{"compound": "CdGa2O4", "space_group": "P-42m", "method": "PBEsol", "static dielectric constant κ": 8.2}
{"compound": "Mg2CdZnS4", "space_group": "R3m", "method": "r2SCAN+D4", "atomic volume [Å^3/atom]": 17.7}
{"compound": "PbP", "space_group": "P-3m1", "method": "HSE06", "calculated electronic band gap [eV]": 0.00}
{"compound": "PtGeSi", "space_group": "P-62m", "method": "PET-OMat-S (machine-learned potential)", "remark": "without LO-TO splitting", "top zone-centre optical mode [cm-1]": 316}
{"compound": "GaAl3SbAs3", "space_group": "R3m", "system": "-3.6% uniaxial strain along [1-100]", "method": "PBEsol", "remark": "without LO-TO splitting", "top zone-centre optical mode [cm-1]": 363}
{"compound": "MgCd3Pt4In4", "space_group": "P-43m", "method": "r2SCAN", "enthalpy of formation [eV/atom]": -0.52}
{"compound": "BaSrScNbO6", "space_group": "Cm", "system": "+1% biaxial strain in the (001) plane, other dimensions held", "method": "r2SCAN", "calculated direct gap Eg,dir [eV]": 3.298}
{"compound": "cubic BaZrO3", "system": "+1% uniaxial strain parallel to [001]", "method": "PBEsol", "lowest optical phonon frequency at Γ (imaginary shown as negative) [cm-1]": 74.68, "mean clamped-ion dielectric constant": 4.935, "direction-averaged n(0)": 2.221, "extraordinary minus ordinary refractive index": -0.005, "measured": "unstrained BaZrO3 (Pm-3m): electronic permittivity = 4"}